DFT results

With HSE06, we obtain for Cu3(SeO3)2I2 [#12] a magnitude of the largest Cu magnetic moment within atomic spheres of 0.71 μB.